Computed values

substitutionally Ge-doped Σ5 (210)[001] symmetric tilt GB in fcc Cu, Ge at one atom per 0.14 nm² of GB, loading along the GB normal at 0 K, no Poisson relaxation, 30-site bicrystal cell, narrowest dimension 3.6 Å, GB separation 12 Å, strain from clean bicrystal length L_0, σ > 0 in tension by DFT (r2SCAN) (remark: not fully relaxed) => tensile stress at 21% strain 6.2 GPa